DFT results

1. In2O3 (P31c): PET-OMat-S+D3(BJ) (machine-learned potential) lowest optical phonon at the zone centre (negative if imaginary) -49.12 cm⁻¹
2. Y2RuPdZn (Imm2), lattice fixed to that of Y2RuNiZn: DFT-PBEsol lowest optical phonon at the zone centre (negative if imaginary) 108.8 cm⁻¹
3. scheelite-type BaMoO4, under uniaxial strain of +2.4% in the [100] direction, other dimensions fixed: DFT-r2SCAN lowest optical phonon at the zone centre (negative if imaginary) 78.37 cm⁻¹, mean electronic relative permittivity 3.323, long-wavelength refractive index (mean over directions) 1.823
4. TlScF6 (R-3), P = 20 GPa: DFT-r2SCAN lowest optical phonon at the zone centre (negative if imaginary) -42.08 cm⁻¹
5. Ta3NbMo2 (P4/mmm): DFT-PBEsol lowest optical phonon at the zone centre (negative if imaginary) 60.14 cm⁻¹
6. CaYSeS (R3m), +3.6% shear deformation between [0001] and [1-100]: DFT-HSE06 lowest optical phonon at the zone centre (negative if imaginary) 148.4 cm⁻¹
7. ZrSn3S7Se (P3m1), +3.38% shear strain between [11-20] and [1-100]: HSE06+D3(BJ) lowest optical phonon at the zone centre (negative if imaginary) 22.20 cm⁻¹
8. AcGaF6 (R-3m), P = 8 GPa: DFT-PBEsol lowest optical phonon at the zone centre (negative if imaginary) -95.67 cm⁻¹